First-principles data

Calculations on gaseous Mg(OiPr)2⁺ (doublet, cation of: diisopropoxomagnesium) with ωB97X-D3(BJ) yield a center-to-ligand d$_{min}$(Mg–O) of 1.724 Å, a maximum centre-to-ligand Mg–O distance of 1.928 Å and an angle O-Mg-O of 174 deg.